Simulation summary

At the r²SCAN level, Al_Si at the Σ11 (113)[1-10] symmetric tilt grain boundary in CaF2-type NiSi2 (substituting on the most open Si site, one solute atom per 0.72 nm²) (remark: not checked against measurements) shows a segregation energy from a substitutional site in bulk NiSi2 (negative if bound) of 0.66 eV.